{"formula": "MgSSeZn", "sg": "P3m1", "xc": "r²SCAN", "bulk modulus B0 [GPa]": 62}
{"formula": "Cl6Rb3Tl", "sg": "P2_1/c", "xc": "r2SCAN+rVV10", "C44 [GPa]": 9.8, "C55 [GPa]": 9.4, "C66 [GPa]": 8.1, "C15 [GPa]": -0.7, "C25 [GPa]": 0.8, "C35 [GPa]": 0.6}